Simulation summary

According to r2SCAN+rVV10, the reaction CCTBA → C12H9Co2O6* + H* (by C-H scission; CCTBA = dicobalt hexacarbonyl tert-butylacetylene) at a full inhibitor layer of (dimethylamino)trimethylsilane (bound by SiMe3(NMe2) → SiC5H14N* + ½ H2; 1.9 per nm²), less one molecule per cell, on bare Ru(0001) slab (lateral cell area: 1.57 nm²) (remark: an unconfirmed saddle) has a Bader charge on the reacting C atom in the transition state of -0.46 e and a Bader charge on the reacting H atom in the transition state of -0.07 e.